1. aqueous conversion of [Pt(C2H6NO)(H2O)2]⁺ (square planar, singlet, ligand bound by 1 alcohol O and 1 amine N) to [Pt(C2H7NO)(OH)(H2O)]⁺ (square planar, singlet, ligand bound by 1 alcohol OH and 1 amine N, protonated at coordinated alcohol O), balanced by liquid water; ligand, in any protonation state: ethanolamine: ωB97M-V/SMD//B3LYP-D4 with 12 explicit outer waters and a learned potential's vibrations (remark: not checked against measurements; unsure by about 10 kJ/mol) standard Gibbs energy change at 25 °C 9.0 kJ/mol
2. aqueous conversion of [Cd(C2H4NO2)2(H2O)2] (distorted octahedral, singlet, ligand bound by 2 amine N and 2 carboxyl O) to [Cd(C2H4NO2)2] (tetrahedral, singlet, ligand bound by 2 amine N and 2 carboxyl O), balanced by liquid water; ligand, in any protonation state: glycinate: PBE0-D3(BJ)/SMD//B3LYP-D4 with no outer waters (remark: not checked against measurements) standard Gibbs energy change at 25 °C 1.3 kJ/mol
3. aqueous conversion of [Hf(C4H2O4)(OH)2(H2O)5] (dodecahedral, singlet, ligand bound by 1 carboxyl O) to [Hf(C4H2O4)(OH)2(H2O)3] (capped trigonal prismatic, singlet, ligand bound by 2 carboxyl O), balanced by liquid water; ligand, in any protonation state: maleate: r2SCAN-D4/SMD//B3LYP-D4 with no outer waters (remark: not checked against measurements) standard Gibbs energy change at 25 °C -4.8 kJ/mol
4. aqueous conversion of [Mg(C6H4O2)(OH)(H2O)2]⁻ (trigonal bipyramidal, singlet, ligand bound by 2 phenolic O) to [Mg(C6H4O2)(OH)(H2O)]⁻ (tetrahedral, singlet, ligand bound by 2 phenolic O), balanced by liquid water; ligand, in any protonation state: catecholate: LC-ωPBE-D3(BJ)/SMD//B3LYP-D4 with no outer waters (remark: not checked against measurements) standard Gibbs energy change at 25 °C 0.3 kJ/mol
5. the aqueous conversion of [Ge(H2PO4)(OH)(H2O)] (trigonal pyramidal, singlet, ligand bound by 1 phosphoryl O, protonated at phosphoryl O ×2) to [Ge(H2PO4)(OH)(H2O)2] (seesaw, singlet, ligand bound by 1 phosphoryl O, protonated at phosphoryl O ×2), balanced by liquid water; ligand, in any protonation state: phosphate: ωB97M-V/SMD//B3LYP-D4 with no outer waters (remark: not checked against measurements) standard Gibbs energy change at 25 °C 15.7 kJ/mol
6. the aqueous conversion of [Mo(H3SiO4)(OH)3(H2O)] (trigonal bipyramidal, triplet, ligand bound by 1 O, protonated at O ×3) to [MoO(H3SiO4)(OH)(H2O)3] (octahedral, singlet, ligand bound by 1 O, protonated at O ×3), balanced by liquid water; ligand, in any protonation state: silicate: r2SCAN-D4/SMD//B3LYP-D4 with no outer waters (remark: not checked against measurements) standard Gibbs energy change at 25 °C 64.6 kJ/mol
7. the aqueous conversion of [TaO(C2H3O2)2(OH)2(H2O)]⁻ (distorted octahedral, singlet, ligand bound by 2 carboxyl O) to [TaO(C2H3O2)2(OH)2]⁻ (pentagonal bipyramidal, singlet, ligand bound by 4 carboxyl O), balanced by liquid water; ligand, in any protonation state: acetate: PBE0-D3(BJ)/SMD//B3LYP-D4 with no outer waters (remark: not checked against measurements) standard Gibbs energy change at 25 °C 8.1 kJ/mol
8. aqueous conversion of [Ti(C2H3O2)2(OH)3]⁻ (distorted octahedral, singlet, ligand bound by 3 carboxyl O) to [TiO(C2H3O2)2(OH)]⁻ (octahedral, singlet, ligand bound by 4 carboxyl O), balanced by liquid water; ligand, in any protonation state: acetate: PBE0-D3(BJ)/SMD//B3LYP-D4 with no outer waters (remark: not checked against measurements) standard Gibbs energy change at 25 °C -1.5 kJ/mol
9. the aqueous conversion of [Ce(C6H6O7)(H2O)5]²⁺ (square antiprismatic, singlet, ligand bound by 1 alcohol O and 2 carboxyl O, protonated at carboxyl O ×2) to [Ce(C6H6O7)(H2O)6]²⁺ (tricapped trigonal prismatic, singlet, ligand bound by 1 alcohol O and 2 carboxyl O, protonated at carboxyl O ×2), balanced by liquid water; ligand, in any protonation state: citrate: LC-ωPBE-D3(BJ)/SMD//B3LYP-D4 with no outer waters (remark: not checked against measurements) standard Gibbs energy change at 25 °C 24.2 kJ/mol
10. the aqueous conversion of [Cd(C3H4N2)2(H2O)4]²⁺ (octahedral, singlet, ligand bound by 2 ring N, protonated at ring N ×2) to [Cd(C3H4N2)2(H2O)5]²⁺ (pentagonal bipyramidal, singlet, ligand bound by 2 ring N, protonated at ring N ×2), balanced by liquid water; ligand, in any protonation state: imidazole: PBE0-D3(BJ)/SMD//B3LYP-D4 with no outer waters (remark: not checked against measurements) standard Gibbs energy change at 25 °C 13.8 kJ/mol
11. aqueous conversion of [Hf(C4H3O6)(H2O)5]⁺ (dodecahedral, singlet, ligand bound by 1 alcohol O and 2 carboxyl O, protonated at alcohol O) to [Hf(C4H3O6)(H2O)4]⁺ (capped octahedral, singlet, ligand bound by 1 alcohol O and 2 carboxyl O, protonated at alcohol O), balanced by liquid water; ligand, in any protonation state: L-tartrate: ωB97M-V/SMD//B3LYP-D4 with no outer waters (remark: not checked against measurements) standard Gibbs energy change at 25 °C 3.7 kJ/mol
12. aqueous conversion of [Ce(H2PO2)(H2O)7]²⁺ (dodecahedral, doublet, ligand bound by 1 O) to [Ce(H2PO2)(H2O)8]²⁺ (capped square antiprismatic, doublet, ligand bound by 1 O), balanced by liquid water; ligand, in any protonation state: hypophosphite: LC-ωPBE-D3(BJ)/SMD//B3LYP-D4 with no outer waters (remark: not checked against measurements) standard Gibbs energy change at 25 °C 6.5 kJ/mol
13. aqueous conversion of [Ni(C2H3O2)3(H2O)3]⁻ (octahedral, triplet, ligand bound by 3 carboxyl O) to [Ni(C2H3O2)3(H2O)]⁻ (octahedral, triplet, ligand bound by 5 carboxyl O), balanced by liquid water; ligand, in any protonation state: acetate: LC-ωPBE-D3(BJ)/SMD//B3LYP-D4 with no outer waters (remark: not checked against measurements) standard Gibbs energy change at 25 °C -12.8 kJ/mol
14. aqueous conversion of [Fe(C5H11NO2S)(OH)(H2O)4]²⁺ (octahedral, sextet, ligand bound by 1 carboxyl O, protonated at amine N) to [Fe(C5H11NO2S)(OH)(H2O)3]²⁺ (octahedral, sextet, ligand bound by 1 carboxyl O and 1 thioether S, protonated at amine N), balanced by liquid water; ligand, in any protonation state: L-methioninate: ωB97M-V/SMD//B3LYP-D4 with 12 explicit outer waters and a learned potential's vibrations (remark: not checked against measurements; unsure by about 10 kJ/mol) standard Gibbs energy change at 25 °C 17.0 kJ/mol
15. the aqueous conversion of [CrO2(C2O4)(H2O)] (distorted trigonal bipyramidal, singlet, ligand bound by 2 carboxyl O) to [CrO2(C2HO4)(OH)(H2O)] (octahedral, singlet, ligand bound by 2 carboxyl O, protonated at carboxyl O), balanced by liquid water; ligand, in any protonation state: oxalate: ωB97M-V/SMD//B3LYP-D4 with no outer waters (remark: not checked against measurements) standard Gibbs energy change at 25 °C 19.1 kJ/mol
16. aqueous conversion of [Ga(C6H15NO3)(H2O)5]³⁺ (octahedral, singlet, ligand bound by 1 alcohol O, protonated at alcohol O ×2 and amine N) to [Ga(C6H16NO3)(OH)(H2O)4]³⁺ (octahedral, singlet, ligand bound by 1 alcohol OH, protonated at alcohol O ×2, amine N and coordinated alcohol O), balanced by liquid water; ligand, in any protonation state: triethanolamine: PBE0-D3(BJ)/SMD//B3LYP-D4 with no outer waters (remark: not checked against measurements) standard Gibbs energy change at 25 °C 12.6 kJ/mol
17. aqueous conversion of [Hg(C2HO4)(H2O)5]⁺ (octahedral, singlet, ligand bound by 1 carboxyl O, protonated at carboxyl O) to [Hg(C2HO4)(H2O)3]⁺ (trigonal bipyramidal, singlet, ligand bound by 2 carboxyl O, protonated at carboxyl O), balanced by liquid water; ligand, in any protonation state: oxalate: PBE0-D3(BJ)/SMD//B3LYP-D4 with no outer waters (remark: not checked against measurements) standard Gibbs energy change at 25 °C -1.7 kJ/mol
18. aqueous conversion of [Au(C2H3N3)2(H2O)2]³⁺ (square planar, singlet, ligand bound by 2 ring N, protonated at ring N ×2) to [Au(C2H3N3)(C2H4N3)(OH)(H2O)]³⁺ (square planar, singlet, ligand bound by 2 ring N, protonated at ring N ×3), balanced by liquid water; ligand, in any protonation state: 1,2,4-triazole: LC-ωPBE-D3(BJ)/SMD//B3LYP-D4 with no outer waters (remark: not checked against measurements) standard Gibbs energy change at 25 °C -1.1 kJ/mol
19. aqueous conversion of [Pd(C2H4NO2)2] (square planar, singlet, ligand bound by 2 amine N and 2 carboxyl O) to [Pd(C2H4NO2)2(H2O)] (square planar, singlet, ligand bound by 2 amine N and 1 carboxyl O), balanced by liquid water; ligand, in any protonation state: glycinate: ωB97M-V/SMD//B3LYP-D4 with no outer waters (remark: not checked against measurements) standard Gibbs energy change at 25 °C 36.1 kJ/mol
20. aqueous conversion of [TeOCl(OH)2(H2O)]⁻ (distorted square pyramidal, singlet) to [TeOCl(OH)2]⁻ (seesaw, singlet), balanced by liquid water: LC-ωPBE-D3(BJ)/SMD//B3LYP-D4 with no outer waters (remark: not checked against measurements) standard Gibbs energy change at 25 °C -17.9 kJ/mol
21. the aqueous conversion of [TeO(C2H5NO2)(OH)2] (seesaw, singlet, ligand bound by 1 carboxyl O, protonated at amine N) to [Te(C2H5NO2)(OH)4] (square pyramidal, singlet, ligand bound by 1 carboxyl O, protonated at amine N), balanced by liquid water; ligand, in any protonation state: glycinate: PBE0-D3(BJ)/SMD//B3LYP-D4 with no outer waters (remark: not checked against measurements) standard Gibbs energy change at 25 °C 27.2 kJ/mol
22. the aqueous conversion of [Au(C3H2O4)(OH)(H2O)] (square planar, singlet, ligand bound by 2 carboxyl O) to [Au(C3H3O4)(OH)2(H2O)] (square planar, singlet, ligand bound by 1 carboxyl O, protonated at carboxyl O), balanced by liquid water; ligand, in any protonation state: malonate: PBE0-D3(BJ)/SMD//B3LYP-D4 with no outer waters (remark: not checked against measurements) standard Gibbs energy change at 25 °C 2.5 kJ/mol
23. the aqueous conversion of [Ir(C3H2O4)(H2O)4]⁺ (octahedral, singlet, ligand bound by 2 carboxyl O) to [Ir(C3H3O4)(OH)(H2O)4]⁺ (octahedral, singlet, ligand bound by 1 carboxyl O, protonated at carboxyl O), balanced by liquid water; ligand, in any protonation state: malonate: LC-ωPBE-D3(BJ)/SMD//B3LYP-D4 with no outer waters (remark: not checked against measurements) standard Gibbs energy change at 25 °C 34.7 kJ/mol
24. aqueous conversion of [Te(HO2)(OH)3] (seesaw, singlet, ligand bound by 1 O, protonated at O) to [TeO(HO2)(OH)] (trigonal pyramidal, singlet, ligand bound by 1 O, protonated at O), balanced by liquid water; ligand, in any protonation state: peroxide: ωB97M-V/SMD//B3LYP-D4 with no outer waters (remark: not checked against measurements) standard Gibbs energy change at 25 °C 4.8 kJ/mol
25. aqueous conversion of [Pd(SO4)2(H2O)2]²⁻ (square planar, singlet, ligand bound by 2 sulfuryl O) to [Pd(SO4)2]²⁻ (square planar, singlet, ligand bound by 4 sulfuryl O), balanced by liquid water; ligand, in any protonation state: sulfate: r2SCAN-D4/SMD//B3LYP-D4 with no outer waters (remark: not checked against measurements) standard Gibbs energy change at 25 °C -5.2 kJ/mol
26. aqueous conversion of [Ca(C10H12N2O8)(H2O)2]²⁻ (dodecahedral, singlet, ligand bound by 2 amine N and 4 carboxyl O) to [Ca(C10H12N2O8)(H2O)]²⁻ (pentagonal bipyramidal, singlet, ligand bound by 2 amine N and 4 carboxyl O), balanced by liquid water; ligand, in any protonation state: ethylenediaminetetraacetate: PBE0-D3(BJ)/SMD//B3LYP-D4 with no outer waters (remark: not checked against measurements) standard Gibbs energy change at 25 °C -3.4 kJ/mol
27. aqueous conversion of [WO2(C6H4NO2)(OH)2]⁻ (distorted octahedral, singlet, ligand bound by 1 carboxyl O and 1 ring N) to [WO3(C6H4NO2)(H2O)]⁻ (octahedral, singlet, ligand bound by 1 carboxyl O and 1 ring N), balanced by liquid water; ligand, in any protonation state: picolinate: LC-ωPBE-D3(BJ)/SMD//B3LYP-D4 with no outer waters (remark: not checked against measurements) standard Gibbs energy change at 25 °C 16.3 kJ/mol
28. aqueous conversion of [Cu(C8H4O4)(H2O)2]⁻ (T-shaped, singlet, ligand bound by 1 carboxyl O) to [Cu(C8H4O4)(H2O)3]⁻ (tetrahedral, singlet, ligand bound by 1 carboxyl O), balanced by liquid water; ligand, in any protonation state: phthalate: LC-ωPBE-D3(BJ)/SMD//B3LYP-D4 with no outer waters (remark: not checked against measurements) standard Gibbs energy change at 25 °C 4.1 kJ/mol
29. the aqueous conversion of [Hf(H2PO4)2(H2O)6]²⁺ (dodecahedral, singlet, ligand bound by 2 phosphoryl O, protonated at phosphoryl O ×4) to [Hf(H2PO4)2(H2O)5]²⁺ (square antiprismatic, singlet, ligand bound by 3 phosphoryl O, protonated at phosphoryl O ×4), balanced by liquid water; ligand, in any protonation state: phosphate: ωB97M-V/SMD//B3LYP-D4 with no outer waters (remark: not checked against measurements) standard Gibbs energy change at 25 °C 2.5 kJ/mol
30. aqueous conversion of [VCl2(OH)2(H2O)2]⁻ (octahedral, triplet) to [VCl2(OH)2(H2O)]⁻ (trigonal bipyramidal, triplet), balanced by liquid water: ωB97M-V/SMD//B3LYP-D4 with no outer waters (remark: not checked against measurements) standard Gibbs energy change at 25 °C -5.9 kJ/mol
31. the aqueous conversion of [Mn(C3H4N2)2(H2O)4]²⁺ (octahedral, sextet, ligand bound by 2 ring N, protonated at ring N ×2) to [Mn(C3H4N2)2(H2O)5]²⁺ (pentagonal bipyramidal, sextet, ligand bound by 2 ring N, protonated at ring N ×2), balanced by liquid water; ligand, in any protonation state: imidazole: r2SCAN-D4/SMD//B3LYP-D4 with no outer waters (remark: not checked against measurements) standard Gibbs energy change at 25 °C 19.2 kJ/mol
32. the aqueous conversion of [Sn(C2H3O2)2(H2O)2] (distorted seesaw, singlet, ligand bound by 2 carboxyl O) to [Sn(C2H3O2)2] (pyramidal, with the ion at the apex, singlet, ligand bound by 4 carboxyl O), balanced by liquid water; ligand, in any protonation state: acetate: ωB97M-V/SMD//B3LYP-D4 with no outer waters (remark: not checked against measurements) standard Gibbs energy change at 25 °C -15.4 kJ/mol